Within r²SCAN, ThCeN2 (R-3m, no. 166) (remark: the magnetic order is undecided) is found to have a net moment of 0.00 μB per atom.

Fe4DyB (P6/mmm, no. 191) was studied in r²SCAN+DMFT at 600 K with a fixed double counting, paramagnetic, with an assumed rate for phonons, where its paramagnet's Seebeck coefficient at 600 K by DMFT equals -2 μV/K.

anhydrite II (calcium sulfate) was studied in r²SCAN+rVV10, where its lattice thermal conductivity along a at 300 K by the Boltzmann equation in r2SCAN equals 5.84 W/(m K), its lattice thermal conductivity along b at 300 K by the Boltzmann equation in r2SCAN equals 6.36 W/(m K), its lattice thermal conductivity along c at 300 K by the Boltzmann equation in r2SCAN equals 5.72 W/(m K), its free path beyond which half of the heat is carried at 300 K by the Boltzmann equation in r2SCAN equals 16.3 nm, its mean lattice thermal conductivity with one isotope of each element at 300 K by the Boltzmann equation in r2SCAN equals 6.02 W/(m K) and its share of the heat-carrying phonons' scattering that is by four-phonon collisions at 300 K by the Boltzmann equation in r2SCAN equals 21.2 %. Measurements on it find a thermal conductivity of 4.76 W/(m K) (anhydrite, polycrystal, 298 K) and a thermal conductivity of 4.76 W/(m K) (anhydrite, polycrystal, 298 K, mineral aggregate, average over orientations).

Within r²SCAN with independent particles and HSE06's gap, SrBa2TeO6 (R-3, no. 148) (gap: HSE06, wavelength: 180, thickness: 500) is found to have a spread of the onset of absorption between polarisations of 0.02 eV, an absorption coefficient at 180 nm of 26.52 per μm, a limiting solar efficiency of a film 500 nm thick of 0.0 %, an electronic permittivity by independent particles of 3.49 and a Abbe number of 47.5.

BiPb2NaO6 (R3, no. 146) (gap: G0W0, wavelength: 633, pitch: 285, height: 316) was studied in Meep, on r²SCAN with the gap of G₀W₀@r²SCAN, where its efficiency of a flat lens's zone at 633 nm equals 78 %.

MgAl2GeN4 (I-42m) was studied in DD-r²SCANH with spin-orbit coupling, where its excess of the least direct gap over the band gap by DD-r2SCANH equals 0.00 eV.

Within r²SCAN, NiTa2B2 (P4/mbm, no. 127) is found to have an energy of formation of -0.68 eV per atom.

Within the bands' velocities (r²SCAN, with PBEsol's spin-orbit correction), ThY4N5 (C2/m, no. 12) (spin-orbit: if heavy) is found to have a plasma energy in r2SCAN, with any correction for spin-orbit coupling of 3.99 eV.

Within r²SCAN+rVV10, PrPd2Sn4 (Pnma) (remark: 4f moments left out) is found to have a net moment of 0.00 μB per atom.

Within r²SCAN, HfTaNi6 (P-6m2) is found to have a root-mean-square Fermi velocity of 3.47 10⁵ m/s, a plasma frequency along a of 2.58 eV, a plasma frequency along b of 2.58 eV and a plasma frequency along c of 4.05 eV.

a (1 1 4)-oriented D023 zirconium trialuminide surface was studied in r²SCAN, where its work function equals 4.26 eV. In the lab, ZrAl3 (phase not stated) shows a work function of 3.31 eV (1400 K, approximate).

Al3Ho (Pm-3m, no. 221) was studied in r²SCAN, where its shear modulus equals 73 GPa and its Young's modulus equals 170 GPa.